Computed values

Task: estimate the PBE result for Cd3HgSe3S (Pm).
Answer: energy of mixing from Cd3HgSe4 and Cd3HgS4 in the Pm structure 0.247 meV/atom

Q: What does PBE+D3 give for ordered Cd0.75Hg0.25Se0.25S0.75 (Pm) (remark: doubtful: it includes the strain energy of another functional's geometry)?
A: The energy of mixing from Cd3HgSe4 and Cd3HgS4 in the Pm structure is 7.780 meV/atom.